Computed values

| Crystal | Space group | System | Method | Remark | Result |
|---|---|---|---|---|---|
| TaN(100)/ML TiS<sub>3</sub> junction | - | - | r2SCAN+rVV10 with HSE06 band edges | the sheet didn't stay whole; this method failed a lab check: a barrier's change between two contacts, against spectra | electron barrier 0.00671 eV; hole barrier 1.11 eV |
| ZrTe<sub>2</sub>(0001) (P-3m1) covered by VN(100) (Fm-3m) | - | - | r2SCAN+rVV10 | - | work of separation 0.625 J/m²; shortest distance across 2.98 Å; contact potential -1.24 eV |
| P-4m2 InGaSb2(100) [zincblende (110)] on P63/mmc InSe(0001) | - | - | r2SCAN+rVV10 | - | work of separation 0.191 J/m²; shortest distance across 3.51 Å; interface dipole -0.0581 eV |
| orthorhombic TbMnSi<sub>2</sub> | Cmcm | (150) surface plane | r²SCAN | - | work function 3.91 eV |
| Si(110) (Fd-3m) covered by BiOF(001) (P4/nmm), lattice match 2 | - | - | r2SCAN+rVV10 | - | work of separation 0.929 J/m²; shortest distance across 1.68 Å; interface dipole -1.43 eV |
| BaO(100) (Fm-3m)/SrBi<sub>2</sub>Ta<sub>2</sub>O<sub>9</sub>(100) (Cmc2<sub>1</sub>) heterostructure | - | - | r2SCAN+rVV10 with HSE06 band edges | - | valence offset (film less substrate) 1.03 eV; conduction offset (film less substrate) 0.520 eV |
| CuAlS<sub>2</sub>(101) (I-42d) covered by Ta<sub>3</sub>AlC<sub>2</sub>(0001) (P6<sub>3</sub>/mmc) | - | - | r2SCAN+rVV10 | this method failed a lab check: work of separation | work of separation 2.53 J/m² |
| bilayer with PtSTe on top of ZrNBr | - | - | r2SCAN+rVV10 with HSE06 band edges | unreliable, as it has next to no gap; this method failed a lab check: barrier for holes | hole barrier from the lower sheet into the upper -2.06 eV |
| GaN(0001)A (P6<sub>3</sub>mc) covered by DyH<sub>2</sub>(111) (Fm-3m) | - | - | r2SCAN+rVV10 | - | shortest distance across 1.70 Å; interface dipole -2.54 eV |
| Ga<sub>2</sub>O<sub>3</sub>(0001) (R-3c) covered by BaMg<sub>2</sub>Bi<sub>2</sub>(0001) (P-3m1) | - | - | r2SCAN+rVV10 | - | work of separation 2.26 J/m²; shortest distance across 2.15 Å; interface dipole 0.158 eV |
| MoSe<sub>2</sub>(0001) (P6<sub>3</sub>/mmc) covered by LaOF(001) (P4/nmm) | - | - | r2SCAN+rVV10 | - | work of separation 0.374 J/m²; shortest distance across 2.97 Å; interface dipole -0.0164 eV |
| TaON(11-1) (P2<sub>1</sub>/c)/Ag<sub>2</sub>SiS<sub>3</sub>(001) (P2<sub>1</sub>/c) heterostructure, lattice match 2 | - | - | r2SCAN+rVV10 with HSE06 band edges | - | valence offset (film less substrate) -1.20 eV; conduction offset (film less substrate) -0.628 eV |
| MgPdF<sub>6</sub>(01-12) (R-3) covered by KI(110) (Fm-3m) | - | - | r2SCAN+rVV10 | - | work of separation 0.432 J/m²; shortest distance across 2.65 Å; interface dipole -1.80 eV |
| Ca<sub>2</sub>Al<sub>2</sub>O<sub>5</sub>(010) (Ima2) covered by Nb<sub>5</sub>Si<sub>3</sub>(110) (I4/mcm) | - | - | r2SCAN+rVV10 | - | shortest distance across 1.99 Å; interface dipole 0.774 eV |
| LaB<sub>6</sub>(111) (Pm-3m) covered by Pt(100) (Fm-3m), lattice match 2 | - | - | r2SCAN+rVV10 | - | work of separation 3.43 J/m²; shortest distance across 2.06 Å; contact potential 1.92 eV |
| Al<sub>2</sub>O<sub>3</sub>(01-12) (R-3c)/InI(001) (Cmcm) heterostructure | - | - | r2SCAN+rVV10 with HSE06 band edges | - | valence offset (film less substrate) -3.33 eV; conduction offset (film less substrate) 3.45 eV |
| Y<sub>2</sub>SiO<sub>5</sub>(−111)–Cu(001) interface | - | - | r2SCAN+rVV10 with HSE06 band edges | - | electron barrier 2.67 eV |
| GaSe(0001) (P6<sub>3</sub>/mmc) covered by TaB<sub>2</sub>(10-12) (P6/mmm) | - | - | r2SCAN+rVV10 | this method failed a lab check: work of separation | work of separation 0.983 J/m² |
| bilayer with MoTeS on top of MoTe<sub>2</sub> | - | - | HSE06 with r2SCAN's spin-orbit shift | - | computed lower sheet's gap 1.37 eV; computed upper sheet's gap 1.49 eV |
| PdTe<sub>2</sub>/ML ZrS<sub>3</sub> junction | - | - | r2SCAN+rVV10 | - | unrelaxed work of separation 0.288 J/m²; spacing 3.39 Å; work function of the contact 4.79 eV; change of vacuum level on adding the sheet 0.0692 eV |
| corundum-type Al<sub>2</sub>O<sub>3</sub>(01−12)–Sn(100) interface | - | - | r2SCAN+rVV10 | - | spacing 2.57 Å |
| LaOBr(001) (P4/nmm) covered by BaO<sub>2</sub>(110) (I4/mmm), lattice match 2 | - | - | r2SCAN+rVV10 | - | work of separation 0.295 J/m²; shortest distance across 3.38 Å; interface dipole -0.349 eV |
| monoclinic Y<sub>2</sub>Mo<sub>3</sub>Si<sub>4</sub> | P2<sub>1</sub>/c | - | r²SCAN | - | computed band gap 0.00 eV |
| ZnTe(110) (F-43m) covered by Ca<sub>3</sub>WO<sub>6</sub>(001) (P2<sub>1</sub>/c) | - | - | r2SCAN+rVV10 | - | work of separation 0.656 J/m²; shortest distance across 1.93 Å; interface dipole -1.43 eV |